First-principles data

GFN1-xTB (tight binding) gives Ge7Si (Pmm2) (under biaxial strain of +3% in the (100) plane) a volume per atom of 25.0 A^3/atom.